First-principles data

Within r2SCAN with spin–orbit coupling, hole transport in CuLaS2 [P21/c, #14] is found to have a Seebeck coefficient at 900 K (doping 1e+18 per cm³) of 667 μV/K, a Seebeck coefficient at 900 K (doping 1e+19 per cm³) of 470 μV/K, a Seebeck coefficient at 900 K (doping 1e+20 per cm³) of 281 μV/K and a Seebeck coefficient at 900 K (doping 1e+21 per cm³) of 134 μV/K.